BiSn2MgAs [Cmc21] was studied in MACE-MPA-0 (machine-learned potential) (remark: doubtful: the cell and its end members may not have kept one structure), where its ΔH_mix relative to MgSn2As2 (Cmc21) and MgSn2Bi2 (Cmc21) equals 8.261 meV atom⁻¹.